RuCoBaH6 in Cc was studied in r2SCANh, where its heat of formation equals -0.34 eV atom⁻¹.
V3O4 in I4_1/amd was studied in DFT (r2SCAN), where its heat of formation equals -2.52 eV atom⁻¹.